Calculated properties

The reaction Si-Si + NH3 → Si-NH2 + H-Si of one molecule with one Si-Si bond in SiOₓ glass (x = 1.75, simulated as Si40O70) (mean from a sample of 3 typical bonds) was studied in r²SCAN on r²SCAN+rVV10 geometries (remark: barely checked against measurements; the glass is a bond-switching model; probably about 0.2 eV too low, to judge by coupled cluster on molecules; many such bonds gave no path; at some sites the search may have missed a lower form; at some sites it includes the molecule's move from another atom, where it may react more easily), where its reaction barrier measured from the molecule's most stable state beside the bond equals 2.93 eV.